Simulation summary

Q: What does HSE give for a Ti_Hf-Zr_Hf pair in m-HfO2 (charge -1, spin 1/2, about C1 symmetry, nucleus: O with 2 Hf at 2.00 to 2.09 Å and 1 Ti at 2.05 Å, 2.05 Å from the atom with the most spin)?
A: The isotropic ¹⁷O hyperfine coupling a is 4.38 MHz, the axial ¹⁷O hyperfine coupling b (A∥ = a + 2b) is -2.15 MHz, the quadrupole coupling eQVzz/h of ¹⁷O is 0.94 MHz, the field-gradient asymmetry η is 0.74, the net spin on the atom (in its Voronoi cell) is 0.017 electrons and the net s spin on the atom (in its PAW sphere) is -0.001 electrons.

Q: What does DD-PBE0 on HSE06 geometries give for Sc on Hf's site next to Y on Hf's site in HfZrO4 (Pc) (polar orthorhombic phase, Hf and Zr in alternate (001) planes, charge -1, spin 1/2, about C1 symmetry, nucleus: O with 2 Zr at 2.05 to 2.17 Å and 1 Hf at 2.16 Å, 2.82 Å from the atom with the most spin) (remark: this charge is never the stable one)?
A: The isotropic ¹⁷O hyperfine coupling a is -3.41 MHz, the axial ¹⁷O hyperfine coupling b (A∥ = a + 2b) is -2.61 MHz, the quadrupole coupling eQVzz/h of ¹⁷O is 1.92 MHz and the net spin on the atom (in its Voronoi cell) is 0.014 electrons.

Q: What does HSE give for the Na_Al defect in alpha-Al2O3 (R-3c) (charge +1, spin 3/2, about C3 symmetry, nucleus: O with 4 Al at 1.87 to 2.03 Å, 2.17 Å from the atom with the most spin, mean of 3 alike) (remark: the ground state is unsure)?
A: The isotropic ¹⁷O hyperfine coupling a is -17.7 MHz, the axial ¹⁷O hyperfine coupling b (A∥ = a + 2b) is -16.9 MHz, the quadrupole coupling eQVzz/h of ¹⁷O is -5.47 MHz, the field-gradient asymmetry η is 0.68, the net spin on the atom (in its Voronoi cell) is 0.302 electrons and the net s spin on the atom (in its PAW sphere) is 0.009 electrons.

Q: What does PBEsol on HSE06 geometries give for the Li_Zr defect in monoclinic ZrO2 (P2_1/c) (charge -2, spin 1/2, about C1 symmetry, nucleus: O with 3 Zr at 2.05 to 2.20 Å, 2.72 Å from the atom with the most spin) (remark: this charge is never the stable one)?
A: The isotropic ¹⁷O hyperfine coupling a is -7.50 MHz, the axial ¹⁷O hyperfine coupling b (A∥ = a + 2b) is -11.6 MHz and the net spin on the atom (in its Voronoi cell) is 0.073 electrons.

Q: What does PBEsol on HSE06 geometries give for the Pt_Mg defect in rock salt MgO (charge 0, spin 1, about Oh symmetry, nucleus: O with 5 Mg at 2.02 to 2.12 Å and 1 Pt at 2.23 Å, 2.23 Å from the atom with the most spin, mean of 6 alike)?
A: The isotropic ¹⁷O hyperfine coupling a is -37.0 MHz, the axial ¹⁷O hyperfine coupling b (A∥ = a + 2b) is -9.47 MHz, the quadrupole coupling eQVzz/h of ¹⁷O is -3.13 MHz and the net spin on the atom (in its Voronoi cell) is 0.114 electrons.